Calculated properties

DFT (PBEsol) predicts that Co2Ru4Ni6Cu3 (C2/m) has a magnetic moment of 0.2 Bohr magnetons per atom.

PBEsol+SOC gives Ba3Fe2GeO9 (P-3m1) a magnetic moment of 0.5 Bohr magnetons per atom.

r2SCAN+rVV10 predicts that Ta4NbFe (C2/m) has a magnetic moment of 0.1 Bohr magnetons per atom.

MS2 gives lead ruthenium tantalum oxide (Pb2RuTaO6) (P4/mmm) a magnetic moment of 0.1 Bohr magnetons per atom.